Simulation summary

According to MS-B86bl, Pd₂YLa [Fm3̄m, no. 225] has a density of states within about 0.2 eV of the Fermi level of 0.644 states/eV per atom and a mean Fermi velocity of 5.988 10⁵ m/s.